formula; symmetry; case; theory; theoretical band gap [eV]; expt.
AsBiNb2S4; #164; -; DFT-PBEsol; 0.00; -
CuInO2; P63/mmc; on the lattice of CuGaO2; DFT-HSE06; 2.34; -
CoNiRuSi6; #156; +3.6% shear strain between [1-100] and [11-20]; DFT-PBE; 0.00; -
PtS2Se2Sn; #6; +2.4% uniaxial strain along [010]; DFT (LDA); 0.00; -
YAg2; P6/mmm; on the lattice of YGa2; DFT-r2SCAN; 0.00; -
ordered SnS0.5Se1.5; #164; -; HSE06@PBE; 1.31; -
As2Ga3Sb; #156; -; PBEsol+D3(BJ); 0.00; -
BiNbO6Sn2; #25; -; HSE06@PBE; 2.64; -
LuMg6Sc; #187; -; DFT-PBEsol; 0.00; -
LaYGa2O6; R32; at 15 GPa; HSE06@PBE; 6.02; -
Ge2NbTi; #65; +2.4% shear strain between [010] and [001]; DFT-PBE; 0.00; -
AuNi3Sn2; #164; -; DFT-PBE; 0.00; -
HfLi8O6; #148; +2.4% biaxial strain in the (11-20) plane; PW91; 5.26; -
C2NbSc; #166; -0.5% biaxial strain in the (0001) plane; AM05; 0.00; -
ordered In1.5Ga0.5O3; #146; -; HSE06@PBE; 2.68; -
As2GeZn; #160; +3.6% shear strain between [1-100] and [0001]; DFT-PBEsol; 0.00; unstrained As2GeZn (chalcopyrite, I-42d): band gap = 1.15 eV (at Γ)